According to r2SCAN, CsGd$_2$Ru$_8$Si$_4$As$_4$ (P4/mmm) (remark: the magnetic order is undecided) has a largest atom-resolved magnetic moment of 7.06 Bohr magnetons, a spontaneous magnetization of 0.00 T, a magnitude of the spin polarization at the Fermi level of 0.00 % and a lowest energy among non-FM spin configurations, referenced to FM of -2 meV per magnetic atom.

At the r2SCAN+rVV10 level, Cs$_2$Ir$_3$Sb$_3$ (P6$_3$/mcm) (face: (0 0 1)) (remark: with most of the surface rearranged) shows a weighted surface energy of the Wulff shape of 0.45 J/m², a Wulff area ratio A$_{hkl}$/A$_{total}$ for the dominant form of 75 %, a flatness of the crystal's equilibrium form of 1.9, an equilibrium crystal shape (ECS) elongation of 1, an equilibrium morphology sphericity of 0.85 and a formation energy of a 5-nanometer particle of 0.030 eV/atom.

According to r2SCAN, Hf2PbB3 (P-3m1) has a formation energy of -0.78 eV/atom.

According to r2SCAN, the neutral oxygen vacancy in orthorhombic SrZrO$_3$ (Pnma) has a change in total supercell magnetisation on introducing a vacancy of 0.00 Bohr magnetons.